* clean Si(111)-2×2 with adatoms, reaction NH3(g) → NH2* + H* (dissociative adsorption; NH2 goes to the Si adatom and H to the Si rest atom) at an adatom and the nearest rest atom (bare Si and bare Si), simulation cell of area 1.54 nm²: transition-state theory on r2SCAN+rVV10 (remark: this method missed its lab check on barriers; a spin crossing wasn't calculated; the surface has already gained unpaired spins) log10(kf/s⁻¹) at 400 °C starting from the adsorbed pre-reaction complex 8.5, log10(kf/s⁻¹) at 600 °C starting from the adsorbed pre-reaction complex 9.4, log10(kf/s⁻¹) at 800 °C starting from the adsorbed pre-reaction complex 10.0, log10(kf/s⁻¹) at 1000 °C starting from the adsorbed pre-reaction complex 10.4
* hydroxyl-covered α-Al2O3(0001) surface bearing 15.3 bridging OH groups nm⁻², reaction O-H* + O-SiCl3* → (O)2SiCl2* + HCl (later ligand exchange; following O-H* + SiCl4 → O-SiCl3* + HCl; the grafted Si is bonded to one O of the surface), surface supercell of 1.37 nm²: transition-state theory on HSE06-D3(BJ)//r2SCAN+rVV10 (remark: r2SCAN+rVV10 missed its lab check on barriers; the products lie above the transition state) log10 of the rate constant in s⁻¹ at 100 °C 5.4, log10 of the rate constant in s⁻¹ at 200 °C 6.8, log10 of the rate constant in s⁻¹ at 300 °C 7.6, log10 of the rate constant in s⁻¹ at 400 °C 8.3
* Si(001)-(2×1)-H surface, reaction SnCl4(g) + H* → SnCl3* + HCl(g) (exchange with a surface group; the two bonds swap partners) at a surface Ge atom next to Ge, surface supercell of 2.36 nm²: transition-state theory on rev-vdW-DF2//r2SCAN+rVV10 (remark: not checked against measurements; other bonds change too) lg(k/s⁻¹), adsorbed state → TS, at 800 °C 8.9, lg(k/s⁻¹), adsorbed state → TS, at 1000 °C 9.5
* H/Ge(111), reaction H* + H* → H2(g) (recombinative desorption) at two neighbouring top atoms (Ge-H and Ge-H), surface supercell of 1.25 nm²: transition-state theory on rev-vdW-DF2//r2SCAN+rVV10 (remark: r2SCAN+rVV10 missed its lab check on barriers) log10 of the rate constant in s⁻¹ at 300 °C 1.1, log10 of the rate constant in s⁻¹ at 400 °C 2.9, log10 of the rate constant in s⁻¹ at 500 °C 4.3
* β-Si3N4(0001) with 6.0 NH2 and 6.0 NH per nm², reaction N-H* + ZnEt2 → N-ZnEt* + C2H6 (first ligand exchange), 1.50 nm² cell: transition-state theory on r2SCAN+rVV10 (remark: this method missed its lab check on barriers) lg(k/s⁻¹), adsorbed state → TS, at 300 °C 2.3, lg(k/s⁻¹), adsorbed state → TS, at 400 °C 3.9
* Si(001)-(2×1):H with one C atom in the nearest like top-layer position not directly bonded to the reaction site, which is itself not part of the H coverage, reaction Cl* + H* → HCl(g) (recombinative desorption) at the two atoms of one dimer (Si-Cl and Si-H), surface supercell of 2.36 nm²: transition-state theory on RPBE//r2SCAN+rVV10 (remark: r2SCAN+rVV10 missed its lab check on barriers; the products lie above the transition state; the saddle may be that of another motion) log10 of the rate constant in s⁻¹ at 400 °C -4.5, log10 of the rate constant in s⁻¹ at 600 °C -0.3, log10 of the rate constant in s⁻¹ at 800 °C 2.4, log10 of the rate constant in s⁻¹ at 1000 °C 4.2
* α-cristobalite SiO2(101) with 4.9 NH2 per nm², reaction N-H* + Si2Cl6 → N-Si(SiCl3)Cl2* + HCl (first ligand exchange; SiCl3 = trichlorosilyl), 1.63 nm² cell: transition-state theory on ωB97M-V//r2SCAN+rVV10 (remark: r2SCAN+rVV10 missed its lab check on barriers; a higher saddle may lie on the way; the products lie above the transition state; the surface is metastable, as it has a lower form) lg(k/s⁻¹), adsorbed state → TS, at 400 °C 9.7
* clean (2×1)-reconstructed Si0.75Ge0.25(001) under −1.0% epitaxial strain, matched to Si, reaction SiH3CH3(g) → SiH2CH3* + H* (dissociative adsorption; SiH2CH3 goes to the Ge atom and H to the Si atom) at the two atoms of one dimer (bare Si and bare Ge), surface supercell of 2.36 nm²: transition-state theory on r2SCAN+rVV10 (remark: this method missed its lab check on barriers; one random arrangement of the alloy) lg(k/s⁻¹), adsorbed state → TS, at 800 °C 10.4, lg(k/s⁻¹), adsorbed state → TS, at 1000 °C 10.8